DFT results

When the reaction O-SiH2I* + O3 → O-SiHI(OOOH)* (oxidant's insertion; following O-H* + SiH2I2 → O-SiH2I* + HI; the grafted Si is bonded to one O of the surface) on hydroxylated α-cristobalite SiO2(101) with 4.9 single silanols per nm² (surface cell area 1.63 nm²) is calculated with RPBE//r2SCAN+rVV10 (remark: not checked against measurements), the precursor-state adsorption energy before reaction (negative = bound) is 0.06 eV and the E_rxn (product vs. separated reactants) is -2.92 eV. When tricarbonyl(trimethylenemethane)ruthenium adsorbed on a full inhibitor layer of butylamine (bound by BuNH2 → C4H10N* + ½ H2; 6.1 per nm²), less one molecule per cell, on Cu(111) (clean surface) (at a gas pressure of 10 Pa, in a 1.48 nm² simulation cell) is calculated with transition-state theory on rev-vdW-DF2//r2SCAN+rVV10 (remark: not checked against measurements; with estimated vibrations), the log10 of the equilibrium fractional coverage of the molecular (non-dissociated) precursor state at 250 °C, ignoring its reactions is -10.3. When a free-standing (001) film of 6 cation layers cut from monoclinic (P21/c) HfO2 (in-plane lattice relaxed, with areas as cut, bare) is calculated with r2SCAN+rVV10 (remark: not checked against measurements; the k-mesh can miss a band edge), the two-surface average ionization energy (IE) is 7.91 eV, the electron affinity χ (two-surface average) is 3.31 eV and the theoretical band gap (counting any surface states) is 4.60 eV. When disorder due to antisite defects in AlIr (space group Pm-3m) (chemical long-range order 0.00 on a scale from 0 for random to 1 for ordered, stationary atoms, mean over directions) is calculated with LDA + Kubo-Greenwood on PBEsol geometries (remark: not checked against measurements; the lattice partly rebuilt itself on relaxing; a cell changed shape, which a film might not allow), the ρ_res is 222 uOhm cm. When a Si vacancy (V_{Si}) in hafnium orthosilicate (space group I41/amd) (charge -3, spin 1/2, about Cs symmetry, nucleus: O with 2 Hf at 2.05 to 2.13 Å and 1 O at 2.22 Å, with the most spin) is calculated with HSE06 (remark: this charge is never the stable one), the ¹⁷O principal hyperfine coupling constant (smallest in magnitude) is 60.1 MHz, the oxygen-17 hyperfine interaction tensor eigenvalue with the middle absolute value is 62.4 MHz, the ¹⁷O principal hyperfine coupling constant (largest in magnitude) is -330 MHz and the core-polarisation term of the isotropic ¹⁷O HFCC is 112 MHz. We ran PBEsol ΔSCF on r2SCAN+rVV10 geometries on a surface Mo atom (bonded to H and 10 Mo, and to C of the adsorbate; 0.2 Å above the adsorbate-free surface's top heavy atom) beside intact adsorbed InMe3 on bare Mo(110) slab (adsorption density 0.89 nm⁻²) (remark: its lab check passed, but had no case like this; partly dissociated, with a bond stretched by over 18%; at best metastable, as a reacted form is lower) and found that its Mo 3d5/2 XPS peak position on a Fermi-referenced binding-energy scale calibrated with one measured line is 227.93 eV and its binding energy offset of the molybdenum 3d5/2 photoemission peak from the substrate's own peak is 0.03 eV. When a Li interstitial defect (Li_{i}) in cubic yttria (space group Ia-3) is calculated with r2SCAN (remark: this charge state isn't settled; may be far off, from a poor partition), the Q_Bader(Li), q = +1 is 0.86 e and the Q_Bader(Li), q = -1 is 0.86 e. We ran r2SCAN+rVV10 with PBEsol's Born charges and ε∞ on a rutile-type TiO2–ZrO2 superlattice with (001) interfaces (7 and 1 cation planes in turn, stress-free, space group Pmna, the ideal rutile cell's axes a ≤ b, single domain at 0 K and fixed strain) (remark: this method missed its lab check; undoped rutile TiO2 comes out much too soft) and found that its smallest eigenvalue of the static dielectric tensor is 149, its second-largest eigenvalue of the total (electronic + ionic) dielectric tensor is 155 and its maximum principal static relative permittivity is 269. We ran ωB97X-D3(BJ) on gaseous CrMe2⁻ (sextet, anion of: dimethylchromium) and found that its E_ZPE is 1.782 eV. When the gas-phase reaction AlH2F → AlH + HF is calculated with transition-state theory on r2SCAN-D4//PBE0-D3(BJ) (remark: not checked against measurements; the saddle lies below the separated products), the log10(k∞/s⁻¹) at 200 °C is -21.7, the log10(k∞/s⁻¹) at 300 °C is -15.5 and the log10(k∞/s⁻¹) at 400 °C is -11.1. We ran LDA on anatase TiO2 with 1 Te for Ti in 8 formula units (stress-free, space group P-42m, the ideal anatase cell's axes a ≤ b, single domain at 0 K and fixed strain) (remark: the same calculation in r2SCAN+rVV10 missed its lab check; functionals disagree on whether it's polar; the gap is narrow, which makes responses unsure) and found that its large-signal εr (E ∥ a, ±1 MV/cm) is 91.9, its field-induced polarization along a at 1 MV/cm is 8.05 μC/cm2 and its energy storage density at 1 MV/cm along the a axis is 3.92 J/cm³. We ran HSE06 (partly with r2SCAN force constants) + T-matrix and Boltzmann transport on a Zr-for-Ga substitution (Zr_{Ga}) in indium gallium zinc oxide (space group R3m) (ordered approximant, 1e20 defects/cc, each with charge +1, excl. free-carrier scattering, directional avg.) (remark: the same calculation in r2SCAN missed its lab check on dopants that give free carriers; the defect's scattering is probably a little low; the real, disordered material conducts heat much less well) and found that its lattice thermal conductivity (T = 300 K, boundary mean free path Λb = 20 nm) is 5.58 W/mK, its lattice thermal conductivity (T = 300 K, boundary mean free path Λb = 100 nm) is 10.0 W/mK and its lattice thermal conductivity (T = 300 K, boundary mean free path Λb = 1000 nm) is 17.1 W/mK. When the O + Ca system (two neutral atoms in free space) (lowest-lying state found, measured from the free-atom dissociation limit) is calculated with scalar-relativistic CCSD(T) (remark: not checked against measurements), the interaction energy at a separation of 0.1 Å is 11716.6 eV, the interaction energy at a separation of 0.125 Å is 8219.8 eV, the interaction energy at a separation of 0.15 Å is 6054.1 eV, the interaction energy at a separation of 0.2 Å is 3555.2 eV, the interaction energy at a separation of 0.25 Å is 2229.3 eV and the interaction energy at a separation of 0.3 Å is 1478.1 eV. When Ag on a lattice site (Ag_{Ti}) in titanium (space group P63/mmc) is calculated with PBEsol on r2SCAN geometries (remark: not checked against measurements), the impurity formation energy of Ag with μ_Ag = E_bulk(Ag) is 0.18 eV. We ran HSE06 on RhBi3 (space group Pnma) (r2SCAN structure, axes b < a < c) (remark: without dispersion, so weakly bound layers or chains may lie too far apart) and found that its ballistic conductance per unit area across the (111) plane is 0.385 ×10¹⁵ S/m². When a Mo atom (in Cl3Mo; bonded to 3 Cl, and to 3 Ru of the surface) of the adsorbed product of the step MoCl4* → MoCl3* + Cl* (earlier: MoCl5 dissociates at its bond to Cl) on bare Ru(0001) slab (adsorption density 0.99 nm⁻²) is calculated with PBEsol ΔSCF on r2SCAN+rVV10 geometries (remark: not checked against measurements; the product may have lower forms; less sure for a transition metal in a compound), the vacuum-referenced Mo 3d5/2 binding-energy shift from Mo bonded to 6 C in gas-phase molybdenum hexacarbonyl (using the adsorbate-free surface's work function) is -1.44 eV. When the gas-phase reaction Ti(CH3CH(CH3)O)4 → Ti(CH3CH(CH3)O)3 + CH3CH(CH3)O is calculated with a collision-limit estimate on ωB97M-V//PBE0-D3(BJ) with Lindemann falloff (remark: not checked against measurements), the log10 of an upper bound on the rate constant in s⁻¹ at 300 °C, in 100 Pa of N2 is -13.3. We ran harmonic transition-state theory on rev-vdW-DF2 on the surface reaction Ni(CH2CHCH2)* → Ni(CH2CCH2)* + H* on the Ni-terminated δ-Ni2Si(100) surface (axes b < a < c) (remark: this method missed its lab check on barriers; the barrier may be too low, as DFT didn't follow the whole path) and found that its 200 °C forward rate constant, log10(k/s⁻¹) is 3.7, its 300 °C forward rate constant, log10(k/s⁻¹) is 5.4, its 400 °C forward rate constant, log10(k/s⁻¹) is 6.6 and its base-10 logarithm of the per-site reverse rate constant in s⁻¹ at 300 °C and unit coverages is 9.6. When the surface reaction MoI4(ads) + SiI3(ads) → MoI3(ads) + SiI4(ads) on Si-terminated Mo3Si(110) is calculated with RPBE//rev-vdW-DF2 (remark: close to its periodic image, so may depend on the cell's size), the reaction barrier referenced to the separately adsorbed reactants is 1.26 eV. We ran HSE06 on Pd on C's site in C (space group Fd-3m) and found that its PL FWHM (300 K, electron capture, initial charge +1) is 0.38 eV. We ran r2SCAN + a Boltzmann size-effect model on SnCu3 (space group P63/mmc) (single-crystalline, (10-10) top surface, I ∥ [0001], specularity parameter p = 0 at all surfaces) (remark: not checked against measurements; its bulk resistivity comes from a calculation that missed its lab check) and found that its line resistivity at 295 K (5 nm CD, aspect ratio 1) is 23.6 uOhm cm, its line resistivity at 295 K (10 nm CD, aspect ratio 1) is 14.9 uOhm cm and its line resistivity at 295 K (20 nm CD, aspect ratio 1) is 10.4 uOhm cm. When O interstitial in an amorphous In-Ga mixed oxide (In:Ga = 3:1 by moles of metal) (charge -2, as an oxide ion, with O bonded to Ga at 1.97 Å, In at 2.18 Å, In at 2.21 Å, In at 2.63 Å) is calculated with r2SCAN (remark: a learned potential made the glass), the highest harmonic LVM wavenumber of the defect in a rigid host is 498 cm-1 and the Bader charge q_Bader of that O is -1.31 e. We ran r2SCAN-D4//ωB97X-D3(BJ) on gaseous CrOCl (name: chlorooxochromium) (remark: not checked against measurements) and found that its IE_v is 9.29 eV, its vertical electron affinity EA_v is 1.62 eV, its adiabatic electron affinity is 1.84 eV and its vertical detachment energy of the anion is 2.06 eV. We ran r2SCAN+rVV10 on one Nb atom on suspended graphene bearing a triple-vacancy defect (remark: this method missed its lab check) and found that its binding strength at the deepest site, measured from the isolated atom (positive if bound) is 9.12 eV, its transition-state energy relative to the isolated atom, for passage through the sheet is -9.12 eV, its most favorable site energy measured from bulk niobium is -2.36 eV, its transition-state energy for passing through the sheet, relative to bulk Nb is -2.36 eV, its energy of the lowest-energy site referenced to the adatom on the pristine sheet is -7.88 eV and its saddle-point energy for permeation through the sheet, relative to an adatom on the pristine sheet is -7.87 eV. We ran transition-state theory on ωB97M-V//r2SCAN+rVV10 on the reaction O-H* + Mo(cht)(CO)3 → O-Mo(CO)3(cht·H)* (Mo(cht)(CO)3 = tricarbonyl(cycloheptatriene)molybdenum) on amorphous TiO2 with 4.1 OH per nm² (1.46 nm² cell, gas at 10 Pa) (remark: r2SCAN+rVV10 missed its lab check on sticking probabilities; one patch of a glass that a learned potential made) and found that its kB T² d ln k/dT for the reaction from the adsorbed state at 250 °C is 1.00 eV, its log10 of the rate constant from the adsorbed state in s⁻¹ at 250 °C is 2.2, its log10 of the reverse rate constant in s⁻¹ at 250 °C is 3.8 and its log10 of forward reaction events per site per second at 250 °C, disregarding the reverse reaction is -2.6. When the reaction NH2* → NH* + H* (decomposition of an adsorbed fragment; the group's H moves to a surface N atom that is three or more bonds from its site, and its N atom bonds to a surface Ga atom that is two bonds from its site) at two bonded surface atoms (Ga-NH2 and N-H) on otherwise clean (11-20)-oriented GaN surface (surface cell area 1.14 nm²) is calculated with HSE06-D3(BJ)//r2SCAN+rVV10 (remark: r2SCAN+rVV10 missed its lab check on barriers), the E_act is 1.80 eV and the activation energy for the back reaction is 0.09 eV. When the complex formed by a N self-interstitial and a H interstitial defect (N_{i}–H_{i}) in wurtzite aluminum nitride (space group P63mc) (charge 0, C1 symmetry, local vibrational mode: the 2nd highest of 4, a bend or wag of H across its bond to N) is calculated with r2SCAN, the proportion of the vibrational mode's kinetic energy localised on the hydrogen of the defect is 0.91, the proportion of the vibrational mode's kinetic energy localised on the nitrogen of the defect is 0.04, the fraction of the mode's kinetic energy on one N atom 1.46 Å from the defect N atom is 0.04 and the polar angle θ of the displacement relative to c (defect H) is 24 °. When an Ag interstitial defect (Ag_{i}) in β-silicon nitride (minimum-energy configuration at every charge state) is calculated with r2SCAN (remark: not checked against measurements), the ε(0/-1) − Ev is 3.97 eV, the pressure coefficient of the (0/-1) charge transition level with respect to the valence band edge is 2 meV/GPa and the pressure coefficient of the (0/-1) transition level relative to the conduction band, as depth below the CBM is 12 meV/GPa. When an In atom (bonded to 4 O and 1 H; to 5 O without the defect; 2.09 Å from the defect) at an O vacancy holding two H (charge 0; as two H on metals; the missing O was bonded to 2 In and 2 Ga; nearest metals Ga at 1.7 Å, Ga at 2.2 Å, In at 2.4 Å, In at 2.4 Å and Zn at 3.6 Å) in amorphous In-Ga-Zn oxide (In:Ga:Zn = 4:2:3) is calculated with LAK on r2SCAN geometries (remark: such values missed their lab check, which had only other elements; a learned potential made the glass), the ¹¹⁵In NMR quadrupolar coupling parameter C_Q is -71 MHz. We ran ωB97M-V//ωB97X-D3(BJ) on gaseous H3PO3 (name: phosphonic acid) and found that its ΔE_relax (cation, neutral geometry → cation geometry) is -0.83 eV. When the dissociation of an isolated SnFCl molecule into SnF and Cl⁻ upon capture of a free electron is calculated with PBE0-D3(BJ)//ωB97X-D3(BJ) (remark: not checked against measurements), the 0 K thermochemical limit for the reaction is 0.51 eV. When the reaction Ru(acac)2(CO)2 → Ru(acac)2(CO)* + CO* (with further changes of bonds; Ru(acac)2(CO)2 = bis(acetylacetonato)dicarbonylruthenium) on bare C54-TiSi2(001) (1.57 nm² cell) is calculated with optB88-vdW//r2SCAN+rVV10 (remark: r2SCAN+rVV10 missed its lab check on barriers; a lower path may exist; the slab has a lower form), the transition-state energy referenced to the reactants at infinite separation is -2.02 eV.